Simulation summary

[GGA-PBEsol] RaAlO6I (space group P312), neutral O interstitial, 27-atom cell (remark: doubtful: the cell's symmetry or starting geometry may have kept it from a lower structure): net spin magnetic moment per cell = 2 μB, highest spin magnetic moment among all atomic sites = 1.216 μB
[HSE] Ta2Mo2C3 (space group C2/m), (010) surface, 4.6 Å film (remark: doubtful: it includes the strain energy of another functional's geometry): specific surface energy = 3.30 J/m²
[r²SCAN] rhombohedral Mg-Au-Zn compound Mg2AuZn3 (space group R-3m, No. 166), Cd_Mg center, 1/8 substitution: density of states N(E) averaged over approximately E_F ± 0.4 eV = 0.230 states/eV per atom
[HSE] VCo2Si3 (space group R3m): computed E_g = 0.00 eV
[rVV10] triclinic tantalum tungsten sulfide (Ta2W3S10) (space group P1, No. 1), Br_S center (site 10 of 10), 1/20 substitution: density of states N(E) averaged over approximately E_F ± 0.4 eV = 0.313 states/eV per atom
[r2SCAN+rVV10] wakefieldite (O4VY), Zn_V center, 1/8 substitution: energy of substitution = 10.97 eV
[r2SCAN+SOC] hexagonal tantalum tungsten germanide (TaWGe) (space group P-62m, No. 189), (10-10)-oriented surface, 6.1-Å-thick slab (remark: doubtful: it includes the strain energy of another functional's geometry): specific surface energy = 2.49 J/m²
[r²SCAN] (0 1 0) orthorhombic Au-Al compound Au2Al surface (space group Cmc21, No. 36), 8.8-Å-thick slab: specific surface energy = 1.15 J/m²
[rev-vdW-DF2] SrIrRhO6 (space group P312) (remark: doubtful: it includes the strain energy of another functional's geometry): E_mix (ref. SrIr2O6 and SrRh2O6, both P-31m) = -21.78 meV atom⁻¹
[r²SCAN] (11-20) trigonal V-W-Al compound VWAl surface (space group P3m1, No. 156), 8.7-Å-thick slab: density of states N(E) averaged over approximately E_F ± 0.2 eV = 0.846 states/eV per atom
[MS-B86bl] cubic hafnium boride (HfB12) (space group Fm-3m, No. 225), C_B center, 8.33% C-doped: density of states N(E) averaged over approximately E_F ± 0.4 eV = 0.113 states/eV per atom
[r²SCAN] orthorhombic La4SbSe3 (space group Pmmm, No. 47), S_Se center (site 2 of 2), 1/12 substitution: a = 4.398 Å, unit cell dimension b = 6.225 Å, cell parameter along the c axis = 8.786 Å, mean distance between the dopant and its 6 nearest neighbours = 3.032 Å, change in cell volume per atom = -0.535 %
[r2SCAN+rVV10] cubic Ti-V-Mo-Co compound TiVMoCo (space group F-43m, No. 216): density of states N(E) averaged over approximately E_F ± 0.4 eV = 0.714 states/eV per atom
[GGA-PBEsol] monoclinic ordered Sc2S0.5Te2.5 (space group C2/m, No. 12) (remark: without LO-TO splitting): highest optical phonon frequency at Γ = 270 cm-1
[PET-OMat-S (machine-learned potential)] tetragonal Zr-Rh-Pd-Al compound ZrRhPdAl (space group I-4m2, No. 119): volume per atom = 16.3 Å³/atom
[r²SCAN] orthorhombic AgBF4 (space group Cmcm, No. 63), O_F center (site 1 of 2), 1/24 substitution: net spin magnetic moment per cell = 1 μB, highest spin magnetic moment among all atomic sites = 0.342 μB